Calculated properties

| crystal | symmetry | case | method | remark | result |
|---|---|---|---|---|---|
| one He atom on free-standing monolayer h-BN with a 16-atom hole (four rings, fused as in pyrene) whose 10 rim atoms each carry one H | - | relaxed defect with distinct sides, one designated upper | r²SCAN+rVV10 | r2SCAN+rVV10 missed its lab check on the few such cases measured | adsorption energy (in its physisorption well on the upper side, negative if bound) -0.014 eV |
| O-vacancy–H complex near the interface of Hf$_{0.5}$Zr$_{0.5}$O$_{2}$ on SiO$_{2}$ on Si(001) | - | 0.1 Å into the amorphous SiO2 from interface 2, the first interface of SiO2 with Hf0.5Zr0.5O2 | HISS | one site in one model; not checked against measurements | passivation reaction energy (negative if exothermic) exchanging atoms with H2 molecules (Fermi level at mid-gap of Si) -1.07 eV |
| ordered Hf$_{0.5}$Zr$_{0.5}$O$_{2}$ | P2$_{1}$ | Sr$_{\mathrm{Hf}}$ defect, ordered phase of the alloy, optimal growth conditions for incorporation, chemical potentials of -5.72 eV (Sr) and -9.21 eV (Hf) relative to their elemental references | r²SCAN with HSE06 band edges | not checked against measurements | formation energy with Fermi level at valence band top (charge 0) 4.17 eV; formation energy with Fermi level at valence band top (charge -2) 6.44 eV; formation energy with Fermi level in mid gap 0.73 eV |
| AlN(0001):F (3 F per 4 top Al) + 6.0 HF nm⁻² | - | reaction HF(g) → HF(surface, split or whole), 1.00 nm² surface cell | RPBE//r²SCAN+rVV10 | not checked against measurements; a rebuilt layer, which a real surface needn't reach; the polar slab has an unscreened field | mean reaction energy (from zero up to this coverage) -1.64 eV; mean reaction energy (from 4.0 per nm² up to this coverage) -1.55 eV |